Within r²SCAN+rVV10, the etch step (*Ge)GeH2Cl + HCl(g) → *GeH + GeH2Cl2(g) (HCl breaking the last Ge-Ge back bond) on (111)-oriented germanium in which every top surface atom carries one H atom (1.25 nm² slab model) is found to have a ΔZPE‡ (relative to the adsorbed state) of -0.05 eV, a zero-point correction to the barrier measured from the separated reactants of -0.02 eV, a ΔE_ZPE of adsorption into the pre-reaction state of 0.04 eV and a ΔZPE of reaction (isolated reactants to isolated products) of 0.05 eV. an interstitial Mo atom in low-density a-SiO2 (total charge 0, sample mean over the set of cells) was studied in r²SCAN+rVV10 on r²SCAN geometries (remark: not checked against measurements; the glass is a bond-switching model; an electronic state is unsure), where its effective migration barrier over 10 Å, measured from the lowest site equals 1.98 eV. A Zn atom (bonded to 3 O; to 4 O without the defect; 1.79 Å from the defect) at an O vacancy (charge 0; the missing O was bonded to 2 In and 2 Zn; nearest metals Zn at 1.8 Å, In at 2.2 Å, In at 2.2 Å, Zn at 2.4 Å and Zn at 3.1 Å) in amorphous indium zinc oxide with an atomic In:Zn ratio of 1:3 was studied in DFT (r2SCAN) (remark: not checked against measurements; a learned potential made the glass; it may ionize in a larger cell; with the core hole its sign may differ), where its initial-state zinc 1s core-electron binding energy minus its mean value in the film without defects equals 0.91 eV and its initial-state Zn 1s core-level binding energy shift relative to the same atom in the defect-free structure equals 0.83 eV. Ni(Me-amd)2 adsorbed on Ni/Si-terminated NiSi(111) precovered with 1.3 Me-amd per nm² (1.54 nm² cell, Me-amd: N,N'-dimethylacetamidinate) was studied in RPBE//rev-vdW-DF2 (remark: the same calculation in rev-vdW-DF2 missed its lab check on clean surfaces), where its surface binding energy of the adsorbate, E_b (negative if bound) equals -1.10 eV and its ΔΔE_ads vs. clean surface (positive = weaker binding) equals 1.26 eV.